crystal; symmetry; theory; result
cubic BaRh4Bi12; No. 204; a learned potential, quasi-harmonic to first order, on a structure that the potential relaxed and DFT didn't; coefficient of linear thermal expansion parallel to c at 300 K (machine learning force field) 10.3 ppm/°C
K2ZnBr4; P21; r2SCAN+rVV10; formation energy -1.6 eV atom⁻¹
BaAlSi; P-6m2; GGA-PBEsol; "logarithmic average phonon frequency ω_log 12.2 meV; London magnetic penetration depth of the defect-free crystal 75 nm; superconducting coherence length in the clean limit 106 nm; superconducting gap variation over the Fermi surface 26 %; λ × mean-squared phonon energy 185 meV²"
rhombohedral NaGeBr3; No. 161; r2SCAN+rVV10; "largest squared coupling factor of the longitudinal thickness mode 30.5 %; d33,max 37.5 pC/N; maximum longitudinal piezoelectric constant e33 0.65 C/m2; maximum e31,f 0.13 C/m2; maximum longitudinal piezoelectric voltage coefficient 411.2 mV m/N; (e31,f²/ε)_max 0.2 GPa"
hexagonal K3Ni(CN)3; No. 176; r²SCAN; formation energy -0.4 eV atom⁻¹
cubic Cs2TlAgCl6; No. 225; LDA; "TD-DFT optical penetration depth δp at λ = 30.4 nm 42.7 nm; TD-DFT optical penetration depth δp at λ = 58.4 nm 12.8 nm; TDDFT reflectance at 30.4 nm 0.34 %; TDDFT reflectance at 58.4 nm 7.9 %; ratio of the absorption depth at 30.4 nm to that at 58.4 nm 3.3"
RbAlSiTe4; Ama2; r2SCAN+rVV10; theoretical direct gap Eg^dir 1.30 eV
orthorhombic P4O7S; No. 26; HSE; theoretical direct gap Eg^dir 5.29 eV